Relaxed structures from a DFT study of interstitial Cu at the Al core of the 30° Shockley partial in AlSb (F-43m)

They can include metastable forms and reference structures, such as a clean host or a free molecule. Learned potentials proposed many of the starting structures, and made any amorphous part.

The defect in the perfect supercell (Al288CuSb288, charge -1), relaxed in r2SCAN:
577
Lattice="22.7057 -21.4071 0 22.7057 21.4071 0 0 0 17.4789" pbc="T T T"
Sb 40.357 -4.464 0.002
Sb 12.615 9.819 0.002
Al 36.521 -7.095 2.08
Al 21.443 -17.835 2.182
Sb 21.443 -15.16 2.182
Sb 29.006 -15.168 2.182
Al 16.395 -14.271 2.181
Al 23.966 -14.268 2.181
Sb 16.396 -11.594 2.182
Sb 23.966 -11.593 2.182
Sb 31.522 -11.605 2.176
Al 11.35 -10.702 2.181
Al 18.919 -10.703 2.182
Al 26.489 -10.7 2.18
Sb 34.028 -8.065 2.224
Sb 11.35 -8.026 2.181
Sb 18.919 -8.027 2.181
Sb 26.491 -8.025 2.18
Al 13.873 -7.134 2.181
Al 21.442 -7.136 2.182
Al 29.019 -7.142 2.165
Sb 6.305 -4.458 2.181
Sb 13.874 -4.458 2.181
Sb 21.442 -4.46 2.181
Sb 29.002 -4.465 2.188
Sb 36.605 -4.42 2.223
Al 8.827 -3.565 2.182
Al 16.397 -3.567 2.181
Al 23.966 -3.569 2.181
Al 31.517 -3.555 2.193
Al 39.118 -3.55 2.2
Sb 1.258 -0.892 2.182
Sb 8.828 -0.89 2.182
Sb 16.397 -0.891 2.181
Sb 23.967 -0.892 2.181
Sb 31.536 -0.881 2.188
Sb 39.108 -0.877 2.176
Al 3.779 0 2.182
Al 11.351 0.003 2.182
Al 18.921 0.001 2.181
Al 26.492 -0.002 2.181
Al 34.066 -0.003 2.166
Al 41.626 0.008 2.18
Sb 3.78 2.675 2.182
Sb 11.351 2.677 2.182
Sb 18.92 2.676 2.181
Sb 26.489 2.676 2.181
Sb 34.056 2.675 2.181
Sb 41.628 2.683 2.182
Al 6.302 3.567 2.182
Al 13.874 3.571 2.181
Al 21.443 3.57 2.181
Al 29.012 3.569 2.181
Al 36.578 3.567 2.18
Sb 13.874 6.244 2.181
Sb 21.442 6.245 2.181
Sb 29.011 6.246 2.181
Sb 36.579 6.245 2.182
Al 8.822 7.133 2.18
Al 16.398 7.135 2.188
Al 23.964 7.137 2.181
Al 31.534 7.137 2.182
Sb 16.398 9.804 2.193
Sb 23.964 9.813 2.181
Sb 31.533 9.814 2.181
Al 11.34 10.682 2.2
Al 18.916 10.707 2.182
Al 26.486 10.706 2.181
Sb 18.927 13.382 2.193
Sb 26.488 13.382 2.182
Al 21.443 14.272 2.188
Al 29.01 14.274 2.181
Sb 21.442 16.948 2.181
Al 23.962 17.839 2.181
Sb 15.109 13.399 4.318
Sb 22.703 -18.73 4.367
Al 25.225 -17.838 4.367
Sb 17.657 -15.162 4.367
Sb 25.226 -15.162 4.367
Al 20.179 -14.271 4.366
Al 27.749 -14.268 4.366
Sb 12.611 -11.594 4.366
Sb 20.18 -11.595 4.367
Sb 27.75 -11.593 4.366
Al 15.134 -10.703 4.366
Al 22.703 -10.703 4.366
Al 30.276 -10.698 4.363
Sb 15.134 -8.027 4.366
Sb 22.703 -8.027 4.367
Sb 30.256 -8.023 4.369
Al 10.089 -7.134 4.366
Al 17.657 -7.135 4.366
Al 25.228 -7.136 4.364
Al 32.781 -7.147 4.386
Sb 10.09 -4.458 4.366
Sb 17.658 -4.46 4.366
Sb 25.221 -4.46 4.369
Sb 32.801 -4.464 4.362
Sb 40.375 -4.467 4.373
Al 5.043 -3.566 4.366
Al 12.612 -3.566 4.366
Al 20.181 -3.568 4.366
Al 27.745 -3.571 4.368
Al 35.325 -3.55 4.386
Sb 5.044 -0.89 4.367
Sb 12.613 -0.89 4.367
Sb 20.182 -0.892 4.366
Sb 27.752 -0.893 4.367
Sb 35.309 -0.877 4.369
Sb 42.885 -0.893 4.365
Al 7.566 0.003 4.367
Al 15.136 0.002 4.366
Al 22.705 0 4.366
Al 30.275 0.006 4.368
Al 37.837 -0.004 4.363
Al 45.406 0 4.367
Sb 7.567 2.678 4.366
Sb 15.136 2.676 4.366
Sb 22.705 2.676 4.366
Sb 30.271 2.682 4.369
Sb 37.839 2.676 4.366
Al 10.09 3.572 4.367
Al 17.66 3.567 4.368
Al 25.228 3.569 4.366
Al 32.796 3.569 4.364
Al 40.361 3.568 4.366
Sb 10.091 6.246 4.365
Sb 17.661 6.239 4.37
Sb 25.227 6.245 4.366
Sb 32.794 6.246 4.367
Al 12.619 7.135 4.37
Al 20.181 7.138 4.367
Al 27.749 7.137 4.366
Al 35.317 7.137 4.366
Sb 12.623 9.804 4.373
Sb 20.181 9.813 4.367
Sb 27.749 9.814 4.366
Al 15.138 10.728 4.369
Al 22.702 10.704 4.367
Al 30.271 10.706 4.366
Sb 22.709 13.38 4.37
Sb 30.272 13.382 4.366
Al 17.637 14.262 4.369
Al 25.228 14.273 4.368
Sb 25.227 16.949 4.366
Al 20.184 17.835 4.37
Sb 31.536 -11.591 6.55
Al 36.594 -7.146 6.534
Al 31.539 -3.571 6.544
Al 39.1 -3.573 6.549
Sb 39.099 -0.894 6.55
Al 26.49 0 6.55
Al 41.621 -0.003 6.55
Sb 16.396 9.813 6.548
Al 11.356 10.707 6.549
Sb 18.918 13.381 6.548
Al 21.439 -17.84 6.551
Sb 21.441 -15.163 6.551
Sb 29.012 -15.16 6.551
Al 16.395 -14.271 6.551
Al 23.964 -14.271 6.551
Sb 16.395 -11.595 6.551
Sb 23.964 -11.595 6.551
Al 11.35 -10.702 6.551
Al 18.918 -10.703 6.551
Al 26.488 -10.702 6.551
Sb 11.351 -8.026 6.551
Sb 18.917 -8.027 6.551
Sb 26.481 -8.027 6.554
Sb 34.064 -8.025 6.558
Al 13.873 -7.134 6.551
Al 21.44 -7.136 6.55
Al 29.004 -7.135 6.554
Sb 6.307 -4.457 6.551
Sb 13.873 -4.459 6.551
Sb 21.44 -4.46 6.552
Sb 29.012 -4.459 6.551
Sb 36.58 -4.467 6.558
Al 8.828 -3.565 6.551
Al 16.396 -3.568 6.551
Al 23.963 -3.568 6.553
Sb 1.259 -0.891 6.551
Sb 8.829 -0.89 6.551
Sb 16.398 -0.893 6.551
Sb 23.965 -0.892 6.551
Sb 31.533 -0.892 6.551
Al 3.781 0.002 6.551
Al 11.351 0.003 6.552
Al 18.921 -0.001 6.551
Al 34.054 0.007 6.554
Sb 3.783 2.678 6.551
Sb 11.352 2.678 6.551
Sb 18.922 2.673 6.552
Sb 26.488 2.677 6.551
Sb 34.053 2.683 6.554
Sb 41.623 2.675 6.551
Al 6.305 3.572 6.551
Al 13.877 3.567 6.553
Al 21.444 3.569 6.551
Al 29.011 3.572 6.553
Al 36.578 3.568 6.551
Sb 13.877 6.24 6.554
Sb 21.443 6.244 6.551
Sb 29.01 6.248 6.552
Sb 36.578 6.245 6.551
Al 8.83 7.141 6.55
Al 16.399 7.139 6.552
Al 23.965 7.137 6.551
Al 31.533 7.14 6.55
Sb 23.966 9.812 6.551
Sb 31.533 9.815 6.551
Al 18.917 10.706 6.552
Al 26.487 10.706 6.551
Sb 26.491 13.382 6.552
Al 21.44 14.27 6.552
Al 29.012 14.274 6.552
Sb 21.448 16.947 6.554
Al 23.967 17.84 6.553
Sb 22.703 -18.731 8.736
Al 25.225 -17.837 8.736
Sb 17.656 -15.164 8.736
Sb 25.227 -15.162 8.736
Al 20.178 -14.272 8.736
Al 27.75 -14.268 8.736
Sb 12.611 -11.594 8.736
Sb 20.179 -11.596 8.736
Sb 27.751 -11.593 8.736
Al 15.134 -10.702 8.736
Al 22.703 -10.703 8.736
Al 30.276 -10.699 8.736
Sb 15.133 -8.027 8.736
Sb 22.697 -8.027 8.736
Sb 30.274 -8.023 8.737
Al 10.09 -7.133 8.736
Al 17.656 -7.135 8.736
Al 25.219 -7.135 8.736
Al 32.803 -7.135 8.735
Sb 10.09 -4.457 8.736
Sb 17.656 -4.46 8.736
Sb 25.226 -4.459 8.736
Sb 32.793 -4.458 8.735
Sb 40.363 -4.461 8.737
Al 5.046 -3.565 8.736
Al 12.612 -3.566 8.736
Al 20.179 -3.569 8.736
Al 27.752 -3.568 8.735
Al 35.32 -3.575 8.735
Sb 5.044 -0.889 8.736
Sb 12.613 -0.891 8.736
Sb 20.182 -0.894 8.736
Sb 27.748 -0.891 8.736
Sb 35.315 -0.894 8.737
Sb 42.884 -0.893 8.736
Al 7.567 0.004 8.736
Al 15.137 -0.001 8.736
Al 22.705 0 8.736
Al 30.273 -0.002 8.735
Al 37.838 -0.004 8.736
Al 45.406 0 8.736
Sb 7.568 2.679 8.736
Sb 15.138 2.672 8.736
Sb 22.704 2.676 8.736
Sb 30.271 2.677 8.736
Sb 37.839 2.674 8.736
Al 10.091 3.573 8.736
Al 17.66 3.569 8.736
Al 25.227 3.568 8.736
Al 32.792 3.576 8.736
Al 40.361 3.566 8.736
Sb 10.091 6.248 8.736
Sb 17.66 6.243 8.736
Sb 25.227 6.245 8.736
Sb 32.792 6.251 8.736
Al 12.615 7.14 8.736
Al 20.182 7.137 8.736
Al 27.749 7.14 8.736
Al 35.317 7.137 8.736
Sb 12.615 9.814 8.737
Sb 20.182 9.812 8.736
Sb 27.749 9.815 8.736
Al 15.14 10.708 8.734
Al 22.703 10.704 8.736
Al 30.272 10.707 8.736
Sb 15.133 13.382 8.734
Sb 22.705 13.38 8.736
Sb 30.274 13.382 8.736
Al 17.656 14.267 8.735
Al 25.227 14.272 8.736
Sb 25.232 16.949 8.736
Al 20.178 17.837 8.736
Al 21.439 -17.84 10.921
Sb 21.441 -15.163 10.921
Sb 29.012 -15.16 10.921
Al 16.395 -14.271 10.921
Al 23.964 -14.271 10.921
Sb 16.395 -11.595 10.921
Sb 23.965 -11.595 10.921
Sb 31.536 -11.591 10.922
Al 11.35 -10.701 10.921
Al 18.918 -10.703 10.921
Al 26.489 -10.702 10.922
Sb 11.351 -8.025 10.921
Sb 18.916 -8.027 10.921
Sb 26.482 -8.027 10.918
Sb 34.064 -8.024 10.915
Al 13.873 -7.134 10.921
Al 21.439 -7.136 10.922
Al 29.005 -7.135 10.92
Al 36.594 -7.145 10.934
Sb 6.307 -4.457 10.922
Sb 13.873 -4.459 10.921
Sb 21.439 -4.46 10.92
Sb 29.011 -4.458 10.92
Sb 36.579 -4.467 10.915
Al 8.829 -3.565 10.921
Al 16.396 -3.568 10.922
Al 23.962 -3.568 10.919
Al 31.538 -3.57 10.925
Al 39.1 -3.573 10.924
Sb 1.259 -0.891 10.921
Sb 8.829 -0.89 10.921
Sb 16.398 -0.893 10.922
Sb 23.965 -0.891 10.921
Sb 31.533 -0.891 10.92
Sb 39.099 -0.894 10.922
Al 3.781 0.002 10.921
Al 11.351 0.003 10.921
Al 18.921 -0.001 10.92
Al 26.49 0 10.922
Al 34.054 0.006 10.92
Al 41.621 -0.003 10.922
Sb 3.783 2.678 10.921
Sb 11.352 2.678 10.921
Sb 18.922 2.673 10.919
Sb 26.488 2.677 10.921
Sb 34.053 2.682 10.918
Sb 41.623 2.675 10.921
Al 6.305 3.572 10.921
Al 13.877 3.567 10.92
Al 21.444 3.569 10.921
Al 29.01 3.572 10.919
Al 36.578 3.567 10.922
Sb 13.877 6.24 10.918
Sb 21.444 6.244 10.921
Sb 29.01 6.248 10.92
Sb 36.578 6.244 10.921
Al 8.831 7.141 10.922
Al 16.398 7.14 10.921
Al 23.966 7.136 10.921
Al 31.532 7.14 10.922
Sb 16.396 9.814 10.922
Sb 23.966 9.812 10.921
Sb 31.532 9.816 10.921
Al 11.356 10.708 10.924
Al 18.918 10.705 10.92
Al 26.487 10.706 10.921
Sb 18.918 13.38 10.922
Sb 26.492 13.381 10.919
Al 21.439 14.27 10.921
Al 29.013 14.274 10.92
Sb 21.448 16.947 10.918
Al 23.967 17.84 10.92
Sb 22.703 -18.731 13.106
Al 25.225 -17.838 13.106
Sb 17.657 -15.163 13.106
Sb 25.226 -15.162 13.106
Al 20.179 -14.271 13.106
Al 27.749 -14.268 13.106
Sb 12.611 -11.594 13.106
Sb 20.18 -11.595 13.106
Sb 27.75 -11.593 13.107
Al 15.134 -10.703 13.106
Al 22.703 -10.703 13.106
Al 30.276 -10.699 13.109
Sb 15.134 -8.027 13.106
Sb 22.703 -8.027 13.106
Sb 30.258 -8.024 13.105
Al 10.089 -7.133 13.106
Al 17.657 -7.135 13.107
Al 25.227 -7.136 13.108
Al 32.782 -7.141 13.085
Sb 10.09 -4.458 13.106
Sb 17.658 -4.46 13.106
Sb 25.221 -4.46 13.103
Sb 32.796 -4.46 13.11
Sb 40.374 -4.466 13.102
Al 5.043 -3.566 13.106
Al 12.612 -3.566 13.106
Al 20.181 -3.568 13.106
Al 27.745 -3.571 13.103
Al 35.32 -3.553 13.085
Sb 5.044 -0.89 13.106
Sb 12.613 -0.89 13.106
Sb 20.182 -0.892 13.106
Sb 27.751 -0.893 13.105
Sb 35.31 -0.879 13.105
Sb 42.885 -0.893 13.108
Al 7.566 0.003 13.106
Al 15.136 0.002 13.106
Al 22.705 0 13.107
Al 30.274 0.007 13.103
Al 37.838 -0.004 13.109
Al 45.406 0 13.106
Sb 7.567 2.678 13.106
Sb 15.136 2.676 13.107
Sb 22.705 2.676 13.106
Sb 30.27 2.683 13.103
Sb 37.839 2.675 13.107
Al 10.09 3.573 13.106
Al 17.66 3.566 13.103
Al 25.228 3.568 13.107
Al 32.796 3.569 13.107
Al 40.361 3.567 13.106
Sb 10.091 6.247 13.108
Sb 17.662 6.238 13.102
Sb 25.227 6.245 13.106
Sb 32.794 6.246 13.106
Al 12.619 7.135 13.103
Al 20.182 7.138 13.105
Al 27.749 7.137 13.106
Al 35.317 7.137 13.106
Sb 12.622 9.805 13.102
Sb 20.181 9.813 13.106
Sb 27.749 9.814 13.106
Al 15.138 10.723 13.103
Al 22.703 10.704 13.105
Al 30.271 10.707 13.107
Sb 15.116 13.394 13.143
Sb 22.71 13.38 13.102
Sb 30.272 13.382 13.106
Al 17.642 14.263 13.103
Al 25.229 14.273 13.103
Sb 25.227 16.949 13.107
Al 20.184 17.835 13.103
Sb 34.032 -8.061 15.249
Al 21.442 -17.836 15.291
Sb 21.443 -15.161 15.291
Sb 29.007 -15.166 15.291
Al 16.395 -14.271 15.291
Al 23.965 -14.269 15.291
Sb 16.396 -11.594 15.291
Sb 23.965 -11.594 15.29
Sb 31.526 -11.601 15.296
Al 11.35 -10.702 15.291
Al 18.919 -10.703 15.291
Al 26.489 -10.701 15.293
Sb 11.35 -8.026 15.291
Sb 18.919 -8.027 15.291
Sb 26.49 -8.026 15.291
Al 13.873 -7.134 15.291
Al 21.442 -7.136 15.291
Al 29.018 -7.144 15.309
Sb 6.305 -4.458 15.291
Sb 13.873 -4.458 15.291
Sb 21.442 -4.46 15.291
Sb 29 -4.466 15.284
Sb 36.602 -4.425 15.25
Al 8.827 -3.565 15.291
Al 16.397 -3.567 15.291
Al 23.966 -3.569 15.292
Al 31.512 -3.551 15.281
Al 39.122 -3.556 15.282
Sb 1.258 -0.891 15.29
Sb 8.828 -0.89 15.291
Sb 16.397 -0.891 15.291
Sb 23.967 -0.892 15.291
Sb 31.536 -0.878 15.284
Sb 39.105 -0.882 15.296
Al 3.78 0.001 15.291
Al 11.351 0.003 15.291
Al 18.921 0.001 15.291
Al 26.492 -0.001 15.291
Al 34.067 -0.002 15.308
Al 41.624 0.005 15.293
Sb 3.78 2.676 15.291
Sb 11.351 2.677 15.29
Sb 18.92 2.676 15.291
Sb 26.489 2.676 15.291
Sb 34.056 2.675 15.291
Sb 41.627 2.681 15.291
Al 6.303 3.568 15.291
Al 13.874 3.571 15.292
Al 21.443 3.569 15.291
Al 29.012 3.569 15.292
Al 36.578 3.568 15.292
Sb 13.874 6.244 15.292
Sb 21.442 6.245 15.291
Sb 29.011 6.246 15.291
Sb 36.579 6.245 15.29
Al 8.823 7.136 15.293
Al 16.399 7.131 15.284
Al 23.964 7.137 15.291
Al 31.534 7.138 15.291
Sb 16.398 9.8 15.278
Sb 23.964 9.813 15.291
Sb 31.533 9.814 15.291
Al 11.347 10.681 15.282
Al 18.915 10.707 15.29
Al 26.486 10.706 15.291
Sb 18.931 13.383 15.278
Sb 26.488 13.382 15.291
Al 21.447 14.272 15.284
Al 29.01 14.274 15.291
Sb 21.442 16.948 15.292
Al 23.962 17.84 15.292
Al 36.534 -7.104 15.369
Sb 22.703 -18.731 17.476
Al 25.224 -17.838 17.476
Sb 17.657 -15.162 17.476
Sb 25.226 -15.162 17.476
Al 20.18 -14.27 17.476
Al 27.749 -14.267 17.476
Sb 12.611 -11.594 17.476
Sb 20.181 -11.594 17.475
Sb 27.752 -11.592 17.476
Al 15.134 -10.703 17.476
Al 22.704 -10.702 17.476
Al 30.271 -10.682 17.476
Sb 15.134 -8.026 17.476
Sb 22.703 -8.027 17.476
Sb 30.316 -8.011 17.476
Al 10.089 -7.133 17.476
Al 17.658 -7.135 17.476
Al 25.228 -7.137 17.475
Al 32.892 -7.102 17.476
Cu 35.314 -6.234 17.46
Sb 10.089 -4.458 17.476
Sb 17.658 -4.459 17.476
Sb 25.228 -4.46 17.476
Sb 32.747 -4.424 17.473
Al 35.318 -3.663 17.476
Al 5.042 -3.566 17.476
Al 12.612 -3.565 17.476
Al 20.181 -3.568 17.476
Al 27.755 -3.571 17.476
Sb 5.043 -0.89 17.476
Sb 12.612 -0.89 17.476
Sb 20.182 -0.892 17.476
Sb 27.753 -0.893 17.475
Sb 35.317 -0.934 17.476
Sb 42.886 -0.893 17.476
Al 7.566 0.003 17.476
Al 15.136 0.002 17.476
Al 22.706 0 17.476
Al 30.277 -0.002 17.476
Al 37.822 -0.003 17.476
Sb 7.567 2.677 17.476
Sb 15.136 2.676 17.476
Sb 22.704 2.676 17.475
Sb 30.273 2.676 17.476
Sb 37.839 2.674 17.475
Al 10.09 3.572 17.476
Al 17.659 3.571 17.476
Al 25.228 3.568 17.476
Al 32.797 3.569 17.475
Al 40.36 3.568 17.476
Sb 10.091 6.245 17.476
Sb 17.657 6.245 17.476
Sb 25.227 6.245 17.476
Sb 32.794 6.246 17.476
Al 12.614 7.147 17.476
Al 20.179 7.139 17.475
Al 27.749 7.138 17.475
Al 35.317 7.136 17.476
Sb 20.178 9.814 17.475
Sb 27.749 9.814 17.476
Al 15.156 10.682 17.474
Al 22.7 10.706 17.475
Al 30.271 10.706 17.476
Sb 15.187 13.343 17.471
Sb 22.703 13.382 17.476
Sb 30.272 13.382 17.476
Al 17.685 14.259 17.474
Al 25.224 14.272 17.476
Sb 25.227 16.948 17.476
Al 20.171 17.835 17.476
Al 22.7 21.406 17.476
